Q: What does BEEF-vdW on rescaled rev-vdW-DF2 geometries give for atomic P on the Al-terminated NiAl(100) surface (1.5 P atoms/nm², most stable site) (remark: the same calculation in rev-vdW-DF2 missed its lab check on pure metals; the clean slab may be magnetic)?
A: The adsorption energy (P taken from gaseous PH3 minus 3/2 H2, negative if exothermic) is -1.95 eV.

Q: What does harmonic transition-state theory on optB88-vdW//rev-vdW-DF2 give for bond scission in adsorbed SiCl3I yielding SiCl3* + I* on the Si/Ti-terminated (131) plane of the C54 polymorph of TiSi2 (Miller indices for a < b < c) (remark: the same calculation in rev-vdW-DF2 missed its lab check on barriers; it probably has a faster way to split)?
A: The log10 of the backward rate constant in s⁻¹ (300 °C, per site at unit coverages) is 0.0 and the log10 of the reaction probability per collision from the gas (300 °C) is 0.0.